Computed values

r²SCAN ΔSCF on r²SCAN+rVV10 geometries predicts that a C atom (bonded to 3 H and C; one of 3 alike) of intact adsorbed AlEt3 on O-terminated TiN(111) (1 ML of O on the sites of the next N layer, with H on one third of the O atoms) (at a coverage of 1.08/nm²) (remark: not checked against measurements; an idealized termination) has an initial-state part of the C 1s shift (relative to C bonded to 3 H and C in gaseous AlEt3, after adding the adsorbate-free surface's work function) of -0.97 eV.